DFT results

PET-OMAD-S+D3(BJ) (machine-learned potential) gives ordered ZnSe0.4Te0.6 (space group I-4m2) a formation energy from the elements of -0.41 eV/atom.
DFT-PBEsol gives NbTiHf2N4 (space group Pmmm) a formation energy from the elements of -1.77 eV/atom.
DFT-PBEsol predicts that Ge3SSeTe (space group P3m1) has a formation energy from the elements of -0.19 eV/atom.
rev-vdW-DF2 predicts that Pt2SnTaSe8 (space group P2/m) has a formation energy from the elements of -0.40 eV/atom.
PBE+U gives PbFe7O12 (space group C2/m) a formation energy from the elements of -1.51 eV/atom.
SevenNet-l3i5 (machine-learned potential) gives ordered Ni2Ge0.5Si0.5 (space group Pmc21) a formation energy from the elements of -0.45 eV/atom.
DFT-PBE predicts that LuCoNi4Pb (space group Pnma) has a formation energy from the elements of -0.17 eV/atom.
DFT-PBE gives YNa2Te2F (space group Cmmm) a formation energy from the elements of -1.67 eV/atom.
MACE-MPA-0 (machine-learned potential) gives AgLiSe (space group F-43m) a formation energy from the elements of -0.67 eV/atom.
DFT (LDA) predicts that ordered W0.2Mo0.8S2 (space group Cm) (remark: doubtful: it includes the strain energy of another functional's geometry) has a formation energy from the elements of -1.08 eV/atom.
MACE-MPA-0 (machine-learned potential) predicts that Fe2Ni5 (space group Immm) has a formation energy from the elements of -0.04 eV/atom.
PET-OMat-S (machine-learned potential) predicts that TaNb4ZrN6 (space group P3m1) has a formation energy from the elements of -1.07 eV/atom.
SevenNet-0 (machine-learned potential) predicts that Cd2Ge2N3Br3 (space group R3) has a formation energy from the elements of -0.05 eV/atom.
SevenNet-0 (machine-learned potential) gives ZnGe2SnO5 (space group P3m1) (remark: doubtful: it includes the strain energy of another functional's geometry) a formation energy from the elements of -1.18 eV/atom.
DFT (LDA) gives SnWO5 (space group I4mm) a formation energy from the elements of -2.00 eV/atom.
DFT-PBE predicts that TaZrN2 (space group P-6m2) has a formation energy from the elements of -1.36 eV/atom.
PET-OMat-S (machine-learned potential) gives SnHg4Se5 (space group I4/mmm) a formation energy from the elements of -0.13 eV/atom.
DFT-PBEsol predicts that TiCSi2O8 (space group P3) (remark: doubtful: it includes the strain energy of another functional's geometry) has a formation energy from the elements of -2.37 eV/atom.
DFT (LDA) gives Rh6GeSi (space group P4/mmm) (remark: doubtful: it includes the strain energy of another functional's geometry) a formation energy from the elements of -0.27 eV/atom.
PET-MAD-S 1.6 (machine-learned potential) gives InSc2N3 (space group Immm) a formation energy from the elements of -1.45 eV/atom.
MACE-MPA-0 (machine-learned potential) gives NiRuGeSi (space group P4mm) a formation energy from the elements of -0.30 eV/atom.
PET-OMat-S (machine-learned potential) predicts that PbGeNAs (space group P3m1) has a formation energy from the elements of 0.21 eV/atom.
PET-OMat-S (machine-learned potential) gives TaZr5C4 (space group P3m1) a formation energy from the elements of -0.69 eV/atom.
PBE+U gives CoSnCs2O3 (space group Pnma) a formation energy from the elements of -1.52 eV/atom.